r2SCAN+rVV10 predicts that InP(110) + 1.4 I/nm² (adsorbed on the bare surface) (cell area 1.47 nm²) has a Q_Bader (mean, before modification) of surface In that ends up bonded to 1 added I of 0.87 e, a Q_Bader (mean, after modification) of surface In bonded to 1 added I of 1.00 e, a starting mean length of the surviving In–P back bonds at surface In to which 1 added I will be bonded of 2.512 Å and a ⟨d(In–P)⟩ of the intact back bonds after modification for surface In bonded to 1 of the added I atoms of 2.581 Å.